Within MACE-MPA-0 (machine-learned potential), Ba₂GePt₄Sb₃ (space group P-4m2) (biaxially strained by +1.6% in the (110) plane) is found to have a volume of 24.3 Å³ per atom. AsLa₄Se₃ (space group R-3m) was studied in GGA-PBEsol (remark: doubtful: the k-mesh, or the interpolation on it, may be too coarse), where its density of states within about 0.2 eV of the Fermi level equals 0.462 states/eV per atom.